Calculated properties

DD-RSH-CAM run on Ca₂Ti₃O₈ (#12) finished: calculated difference between the lowest direct and fundamental band gaps (E_dir − E_g) in DD-RSH-CAM = 0.21 eV
DD-RSH-CAM with spin-orbit coupling run on Zn₄Se₃S (#121) finished: calculated difference between the lowest direct and fundamental band gaps (E_dir − E_g) in DD-RSH-CAM = 0.00 eV
DD-RSH-CAM with spin-orbit coupling run on Mg₅SeS₄ (#139) finished: calculated difference between the lowest direct and fundamental band gaps (E_dir − E_g) in DD-RSH-CAM = 0.14 eV
DD-RSH-CAM with spin-orbit coupling run on Ba₂NF (#166) finished: calculated difference between the lowest direct and fundamental band gaps (E_dir − E_g) in DD-RSH-CAM = 0.00 eV